| compound | space group | case | method | ionization energy [eV] |
|---|---|---|---|---|
| MgZrN2 | I41/amd | (110) surface, 14.1 Å film | r²SCAN | 4.0 |